{"compound": "hydrogenation of the surface acac ligand to Hacac* by HCOOH*, leaving HCOO*, on Rh(211)", "system": "Hacac: acetylacetone (enol), acac: acetylacetonate", "method": "harmonic transition-state theory on RPBE//rev-vdW-DF2", "remark": "the saddle has no imaginary mode on a rigid slab; the barrier may be too low, as DFT didn't follow the whole path; the saddle is mainly another motion than the bond's breaking", "log10 of the forward rate constant in s⁻¹ at 200 °C, per site at unit coverages": 8.0, "log10 of the forward rate constant in s⁻¹ at 300 °C, per site at unit coverages": 8.5, "log10 of the forward rate constant in s⁻¹ at 400 °C, per site at unit coverages": 8.9, "300 °C reverse rate constant per site at unit coverages, log10(k/s⁻¹)": 5.0}
{"compound": "dissociation of adsorbed SiHCl2 into adsorbed SiCl2 and H on Cu(111)", "method": "harmonic transition-state theory on r2SCAN+rVV10//rev-vdW-DF2", "remark": "the same calculation in rev-vdW-DF2 missed its lab check on barriers", "log10 k_f(200 °C) in s⁻¹": 11.4, "log10 k_f(300 °C) in s⁻¹": 11.8, "log10 k_f(400 °C) in s⁻¹": 12.1, "300 °C reverse rate constant per site at unit coverages, log10(k/s⁻¹)": 10.9}